PBEsol run on K3Na2I5 [Immm] finished: average electron effective mass = 0.30 mₑ